DFT results

compound	symmetry	system	theory	remark	result	expt.
VCu₈	No. 139	uniaxial strain ε = +4.5% along [001]	HSE06	not the ground state	magnetic moment 0.3 μB per atom	-
PbCdSSe	No. 10	-	PBEsol	-	E_form -0.5 eV per atom	-
Co₃Pd₅	No. 123	-	PET-OMat-S (machine-learned potential)	-	compression modulus 155 GPa	-
CsScCdCl₆	No. 149	-	PBEsol	doubtful	m_h* (harmonic average over directions) 6.459 m_0	-
RbKOsO2F4	Cm	at 12 GPa	HSE06	-	lattice parameter a 9.340 Å; length of lattice vector b 5.742 Å; lattice parameter c 4.360 Å; D_calc 6.005 g/cm3; average nearest-neighbour interatomic distance 2.033 Å; d_min(K–first shell) 2.625 Å	-
C₁₀H₈Br₂F₂N₂Pt	No. 2	pressurized to 0.5 GPa	r2SCAN+D3(BJ)	-	lattice parameter a 6.664 Å; length of lattice vector b 7.283 Å; lattice parameter c 7.589 Å; D_calc 3.114 g/cm3; average nearest-neighbour interatomic distance 1.289 Å; average distance from the Br site to its first coordination shell 2.437 Å	-
Pb₂Mg₆Se₄Te₃S	No. 42	-1% isotropic strain within the (001) plane	CHGNet 0.3.0 (machine-learned potential)	-	V/N 32 A^3/atom	-
C₄Br₂F₆Te	No. 15	pressurized to 1.5 GPa	r2SCAN+rVV10	-	CBM effective mass 3.00 m_0	-
1T-platinum(IV) selenide	-	sheared by +3.6% between the [1-100] and [11-20] axes	HSE06+D3(BJ)	-	computed electronic band gap 0.0 eV	PtSe2 (1T, P-3m1): band gap = 0.62 eV (film, bilayer, scanning tunneling spectroscopy)
NbNi₂Al	No. 123	-	AM05	doubtful	average v_F 4.400 10⁵ m/s	-
C₄O₂S₄	No. 14	pressurized to 1.5 GPa	r2SCAN+D3(BJ)	-	m_h* (harmonic average over directions) 2.497 m_0	-
Ta₅Bi	No. 65	-	PET-MAD-S 1.6 (machine-learned potential)	-	lowest zone-centre optic mode frequency (negative when imaginary) 52.97 cm-1	-
Ba2Li2HfS5	C2/m	-	PBEsol	-	E_form -1.8 eV per atom	-
CsK₂Cr₃Te₆	No. 12	AFM, alternating (001) planes	optPBE-vdW	doubtful: it includes the strain energy of another functional's geometry	energy relative to the FM-initialized state -0.26 meV per Cr atom	-
HfSeHBr	R3m	-	rev-vdW-DF2	-	elastic tensor component C33 42.11 GPa; elastic tensor component C44 9.37 GPa; Voigt-Reuss-Hill Poisson ratio ν_VRH 0.245; m_h* (harmonic average over directions) 0.692 m_0	-
CuAg2VS3Se	Cm	-	PET-OMAD-S (machine-learned potential)	-	compression modulus 31 GPa	-